DFT results

Crystal, Symmetry, Case, Functional, Remark, Result
tetragonal LiCaN, P42/mmc, -, PET-MAD-S 1.6 (machine-learned potential), -, elastic stiffness c44 35.41 GPa; ν_VRH 0.246; longitudinal sound speed in the polycrystalline material 7.456 km/s; S-wave velocity of the polycrystalline material 4.328 km/s; Debye temperature derived from elastic moduli 575.6 K
orthorhombic ScInGaAl, Pmmm, -, HSE06, without LO-TO splitting, top zone-centre optical mode 284 cm-1
monoclinic In2AlGaP2Sb2, Cm, (010) plane strained biaxially by -1.6%, r²SCAN, -, lowest Γ-point phonon frequency excluding acoustic modes (imaginary reported as negative) 42.41 cm-1
tetragonal NaAg2PoF, P4/mmm, -, LDA, -, mean atomic volume 19.1 Å³/atom
tetragonal ordered Mg0.8Zn0.2O, I4/mmm, (001) plane strained biaxially by +2.4%, PBEsol, -, computed direct band gap 3.432 eV
triclinic CdAlGaSe3Te, P1, "(100) plane strained biaxially by +3%, remaining dimensions unchanged", HSE06, -, computed bandgap 2.37 eV
tetragonal CaScTaIr2, I-4m2, -, r²SCAN, -, formation enthalpy -0.69 eV per atom
tetragonal TiNbZn2, P4/mmm, -, r²SCAN, -, ρλ perpendicular to the c-axis 8.683 10⁻¹⁶ Ω m²; ρλ product along [001] 17.68 10⁻¹⁶ Ω m²
VTaRh6, P4/mmm, -, PBEsol, -, intrinsic resistivity at 300 K 9.9 micro-ohm cm
TlSiS3, P-31m, "+1.5% biaxial strain in the (0001) plane, other dimensions held", HSE06+D3(BJ), -, computed direct band gap 1.709 eV; elastic strain energy 4.502 meV per atom; half-trace of the in-plane stress tensor (compression negative) 2.183 GPa
cubic Cs2PdH6, Fm-3m, -, PBEsol, -, lowest Γ-point phonon frequency excluding acoustic modes (imaginary reported as negative) 57.80 cm-1; average electronic part of the relative permittivity 2.902; directionally averaged long-wavelength refractive index 1.704; birefringence (n_e − n_o) 0.000
InSnSb, P3m1, -1.5% uniaxial strain along [0001], rev-vdW-DF2, -, density of states within about 0.2 eV of the Fermi energy 0.403 states/eV per atom; elastic strain energy 0.488 meV per atom; uniaxial normal stress (compression negative) -0.391 GPa